Simulation summary

When BaV4O6 (P4/mmm) is calculated with r²SCAN, the formation energy is -2.6 eV/atom.